{"compound": "FeSi-type RuSi", "space_group": "P2₁3, #198", "system": "iodine dopant on a silicon site", "method": "hybrid DFT (HSE06)", "remark": "a further charge may be stable; this method missed its lab check", "minimum stable charge state [e]": 0.00}
{"compound": "the fourth transition state in the aqueous cleavage of the Si-N bond of SiH(NH2)2-NHSiH3 (a cluster model of hydrogen-rich nitride or polysilazane) by water (helped by H3PO4)", "system": "3 further explicit waters, etchant at 1 mol/L, associative path; at this point: H transfer", "method": "B3LYP-D4/C-PCM", "Si–N(leaving group) distance [Å]": 1.818, "magnitude of the unstable-mode frequency [cm-1]": 757}
{"compound": "Ge dangling bond with two Ge and one Si back-bond near the SiO₂/Si₀.₂₅Ge₀.₇₅(001) interface, the Si₀.₂₅Ge₀.₇₅ relaxed", "system": "0.5 Å deep in Si₀.₂₅Ge₀.₇₅, measured from interface 2", "method": "DFT (r2SCAN)", "remark": "one site in one model; the same calculation in HSE06 failed its lab check on Si and SiC", "ε(0/-1) − E_VBM, Si₀.₂₅Ge₀.₇₅ [eV]": 0.14}
{"compound": "Ca₄Rh₃H₁₂", "space_group": "Im3̄m, #229", "system": "structure optimized with r2SCAN", "method": "DFT (r2SCAN)", "ρ₀λ product (constant mean free path approximation) [×10⁻¹⁶ Ω m²]": 18.6}
{"compound": "the reaction SiClI3* → SiClI2* + I* on Si-terminated CoSi2(111)", "method": "rev-vdW-DF2", "breaking Si-I bond distance at the TS [Å]": 2.84, "magnitude of the imaginary vibrational wavenumber at the saddle point, slab kept rigid [cm-1]": 47, "total net Bader charge of the adsorbed species in the TS geometry [e]": -0.25, "zero-point energy correction to the forward activation energy [eV]": -0.03}
{"compound": "bare (110) face of RuAl", "system": "surface Ru atom (bonded to 6 Al and 4 Ru, and to C and Ga of the adsorbate; 0.2 Å above the adsorbate-free surface's top heavy atom; one of 2 alike) beside intact adsorbed GaMe3, adsorbed at a surface density of 1.00 × 10¹⁴ per cm²", "method": "RPBE ΔSCF on r2SCAN+rVV10 geometries", "remark": "its lab check passed, but had no case like this; its calibration, in a metal, may not carry over; at best metastable, as a reacted form is lower", "ruthenium 3d5/2 electron binding energy below the Fermi level after calibration against a single experimental peak [eV]": 278.82}
{"compound": "wurtzite AlN", "space_group": "P6₃mc, #186", "system": "interstitial iron atom, defect density 1e20 cm-3, +1 charge state, 3 unpaired spins, electron-phonon scattering not included", "method": "PBEsol (partly with r2SCAN force constants) + T-matrix and Boltzmann transport", "remark": "the same calculation in r2SCAN missed its lab check on dopants that give free carriers; the defect's scattering is probably a little low; leaves out scattering by the defect's spin or reorientation", "κ_L (⊥ c, 300 K) [W/m·K]": 133, "κ_ph(300 K) along c [W/m·K]": 125}
{"compound": "pristine (001) facet of C54-type TiSi₂", "system": "I atom (bonded to Hf, and to Ti of the surface; one of 4 alike) of intact adsorbed HfI4, adsorbed at a surface density of 0.64 × 10¹⁴ per cm²", "method": "r2SCAN on r2SCAN+rVV10 geometries", "remark": "the thin slab distorts; the surface is metastable, as it has a lower form", "Q_Bader of I (ground state) [e]": -0.58, "QTAIM charge of I in the presence of the core hole, including the hole's charge [e]": -0.03, "change in adsorbate Bader electron population from the ground state to the core-hole state (overestimates electron transfer)": 0.60, "highest minus lowest initial-state I 3d5/2 core-level shift (CLS) among like atoms [eV]": 0.25}
{"compound": "Cl substitutional at the S site of freestanding single-layer 2H-WS₂", "method": "hybrid DFT (HSE06)", "lowest-energy charge state for a mid-gap Fermi level [e]": 1, "largest stable q (signed) [e]": 1, "lowest stable charge state [e]": 0.00}
{"compound": "vdW bilayer of GaSe with zero twist angle and AbbA BccB stacking", "system": "stacking listed bottom to top, anions in uppercase, under an out-of-plane electric field D/ε0, positive pointing up, fixed atomic positions, step = top minus bottom vacuum potential, excluding the drop of the applied field itself", "method": "HSE06 on r2SCAN+rVV10 geometries", "remark": "not checked against measurements", "Δφ (D/ε_0 = -2 V/nm) [mV]": -2654.9, "Δφ (D/ε_0 = 0 V/nm) [mV]": -15.7, "Δφ (D/ε_0 = 2 V/nm) [mV]": 2623.5}
{"compound": "amorphous Ga₂O₃", "system": "O atom (neighbours Ga at 1.83 Å (which has 4 O), Ga at 1.84 Å (4 O), Ga at 1.89 Å (3 O); 2.89 Å from the defect) at an O vacancy (charge +1; the missing O was bonded to 3 Ga; nearest metals Ga at 1.8 Å, Ga at 1.8 Å, Ga at 2.8 Å, Ga at 3.1 Å and Ga at 3.6 Å)", "method": "DFT (r2SCAN)", "remark": "not checked against measurements; a learned potential made the glass; this form is never the stable one in HSE06", "isotropic hyperfine interaction constant of the ¹⁷O nucleus [MHz]": -82.0, "smallest-magnitude ¹⁷O A-tensor principal component [MHz]": -73.0, "intermediate-magnitude ¹⁷O A-tensor principal component [MHz]": -73.0, "largest-magnitude principal value of the ¹⁷O hyperfine tensor [MHz]": -101}
{"compound": "Me-amd-covered Al/Sc-terminated Al₃Sc(111)", "system": "2.03 nm² cell, Me-amd: N,N'-dimethylacetamidinate", "method": "RPBE//rev-vdW-DF2", "remark": "not checked against measurements", "adlayer formation energy per adsorbate at 3.4 nm⁻², from CH₄(g), NH₃(g) and H₂(g) [eV]": 5.49, "adlayer formation energy per adsorbate at 3.9 nm⁻², from CH₄(g), NH₃(g) and H₂(g) [eV]": 5.99}
{"compound": "free pair of neutral cesium and mercury atoms", "system": "lowest-energy electronic solution found", "method": "scalar-relativistic r2SCAN", "relative energy E_rel of the second-lowest vs. the lowest electronic configuration found at 2.4 Å [eV]": 0.35, "relative energy E_rel of the second-lowest vs. the lowest electronic configuration found at 2.6 Å [eV]": 0.19, "relative energy E_rel of the second-lowest vs. the lowest electronic configuration found at 2.8 Å [eV]": 0.02, "relative energy E_rel of the second-lowest vs. the lowest electronic configuration found at 3 Å [eV]": 0.14, "relative energy E_rel of the second-lowest vs. the lowest electronic configuration found at 3.25 Å [eV]": 0.34, "relative energy E_rel of the second-lowest vs. the lowest electronic configuration found at 3.5 Å [eV]": 0.51}
{"compound": "amorphous InGaZnO₄ with a low mass density of 5.53 g cm⁻³", "system": "O atom (bonded to 1 In, 1 Ga and 1 Zn; to 2 In, 1 Ga and 1 Zn without the defect; 1.54 Å from the defect) at an O vacancy holding one H (charge +1; as H on metal; the missing O was bonded to 1 In and 2 Zn; nearest metals Zn at 1.5 Å, Zn at 1.6 Å, In at 2.5 Å, Ga at 2.9 Å and Zn at 3.4 Å)", "method": "DFT (r2SCAN)", "remark": "not checked against measurements; a learned potential made the glass; without the cell's charged background, about 0.2 eV higher per unit of positive charge; with the core hole its sign may differ", "O 1s binding energy shift in the initial-state approximation, relative to the O mean in the pristine film [eV]": -0.22, "O 1s BE shift (initial state only, same atom, defective minus pristine) [eV]": -0.11}
{"compound": "amorphous In-Ga-Zn oxide (In:Ga:Zn = 1:4:1)", "system": "Ga atom (bonded to 5 O; to 6 O without the defect; 3.89 Å from the defect) at interstitial H (charge -1; as a hydroxyl; nearest metals Ga at 2.4 Å, Ga at 2.4 Å, Ga at 2.5 Å, In at 2.7 Å and In at 2.9 Å)", "method": "DFT (r2SCAN)", "remark": "such values missed their lab check; a learned potential made the glass; metals trap two of the electrons, and in HSE06 such forms are almost never as stable as charge +1; includes a lasting rearrangement of the glass", "⁷¹Ga quadrupolar coupling constant C_Q [MHz]": -23.2, "asymmetry η_Q of the quadrupole coupling tensor": 0.81}
{"compound": "wurtzite AlN(0001) sandwiched between short-circuited Ru(0001) electrodes", "system": "12 cation planes thick, hcp Ru strained to fit the film, abrupt single-domain model, planes counted from the interface that the polarization points away from", "method": "r2SCAN+rVV10", "remark": "not checked against measurements", "out-of-plane polar shift between the cation and anion sublattices at cation layer 7 [Å]": 0.59, "out-of-plane polar shift between the cation and anion sublattices at cation layer 8 [Å]": 0.59, "out-of-plane polar shift between the cation and anion sublattices at cation layer 9 [Å]": 0.59, "out-of-plane polar shift between the cation and anion sublattices at cation layer 10 [Å]": 0.59, "out-of-plane polar shift between the cation and anion sublattices at cation layer 11 [Å]": 0.59, "out-of-plane polar shift between the cation and anion sublattices at cation layer 12 [Å]": 0.63}